Simulation summary

V2MnGe (No. 40) | r²SCAN | on-site magnetic moment m_Mn: 2.43 μB
K2CrCl4 (I4/mmm) | r2SCAN+U+rVV10 | on-site magnetic moment m_Cr: 3.50 μB
cerium orthotantalate (CeTaO4) (No. 88) | r2SCAN+U | on-site magnetic moment m_Ce: 0.95 μB
YRuF6 (No. 148) | r²SCAN | on-site magnetic moment m_Ru: 0.65 μB
Na3Cd3RuO8 (No. 166) | r²SCAN | on-site magnetic moment m_Ru: 0.73 μB
Ca4Y3ScTe8 (No. 166) | r2SCAN+rVV10 | on-site magnetic moment m_Sc: 0.11 μB
BaCrPu2N4 (No. 63) | r²SCAN | on-site magnetic moment m_Ba: 0.07 μB | on-site magnetic moment m_Cr: 1.98 μB | on-site magnetic moment m_Pu: 4.10 μB
CsInNpF6 (No. 149) | r2SCAN+U | on-site magnetic moment m_Np: 2.58 μB
EuRhO3 (No. 62) | r²SCAN | on-site magnetic moment m_Eu: 6.08 μB | on-site magnetic moment m_Rh: -0.11 μB
Zr4FeGa (P4/mcc) | r²SCAN | on-site magnetic moment m_Zr: -0.15 μB | on-site magnetic moment m_Fe: 2.29 μB
Zr2Co3Cu4 (No. 69) | r²SCAN | on-site magnetic moment m_Zr: -0.17 μB
ordered Zr0.75Ti0.25Zn2 (No. 156) | r²SCAN | on-site magnetic moment m_Ti: 1.37 μB